Computed values

* MgCp2 adsorbed on bare Pd(111), coverage 0.95 per nm², reacted: split into MgC5H5 (on Pd) and C5H5 (on Pd), 5 Mg-C bonds opened: r²SCAN+rVV10 nonlocal correlation contribution to the adsorption energy (dispersion) -0.92 eV